We ran HSE on near-interface O vacancy in HfO2/GaN(0001) (depth 3.5 Å in a-HfO2 from interface 2 with the N face (000-1) of GaN, site with 4 Hf neighbours) (remark: one site in one model; includes a wider rearrangement of the stack; a nearby site is lower; a lower state of another sort isn't counted; not converged with the cell's size; a lower structure may be missing; this method missed its lab check) and found that its effective correlation energy U_eff at charge state +1 is -1.50 eV.
When the Ni(Al) defect in wurtzite AlN (q = -1, 2 unpaired spins) is calculated with HSE (remark: from a small supercell, whose images affect the defect strongly; the force constants are rough), the harmonic nickel–nitrogen stretch constant for the 2 closest nitrogen atoms is 6.7 eV/Å², the spring constant for stretching between nickel and the 3rd closest nitrogen atom is 4.8 eV/Å² and the k_stretch(Ni–N) for the 4th nearest N is 5.6 eV/Å².
When the reaction Al(OH)2* + F* + H2O(g) → Al(OH)3* + HF(g) at a top Al atom (originally bonded to 5 F) on α-AlF3(01-12) at its fivefold-coordinated site (surface unit cell of 1.92 nm²) is calculated with r2SCAN+rVV10 (remark: not checked against measurements), the reaction energy of the ligand's uptake is 0.46 eV.
When Rh(C2H4)2Cp adsorbed on Rh(211) precovered with 11.2 H per nm² (1.78 nm² cell) is calculated with optB88-vdW//rev-vdW-DF2 (remark: the same calculation in rev-vdW-DF2 missed its lab check on clean surfaces), the formation energy (against Rh(C2H4)2Cp(g)) is -2.03 eV and the change in adsorption energy relative to the clean surface (positive = weaker binding) is 0.87 eV.